Computed values

| crystal | symmetry | method | Sc 3d orbital occupancy per atom | In 5s orbital occupancy per atom | indium 5s band centre (filled states only, valence band top at zero) [eV] | In 5p orbital occupancy per atom | I 5p orbital occupancy per atom | iodine 5p band centre (filled states only, valence band top at zero) [eV] |
|---|---|---|---|---|---|---|---|---|
| I6InNa2Sc | R3 | r²SCAN+rVV10 | 1.6 | 1.9 | -2.68 | 1.0 | 5.4 | -2.08 |